Task: estimate the DFT-PBEsol result for La₆Co₂Pt [P3̄1m].
Answer: K_0 22 GPa

Task: estimate the SevenNet-l3i5 (machine-learned potential) result for AgSbS [Pnma].
Answer: K_0 43 GPa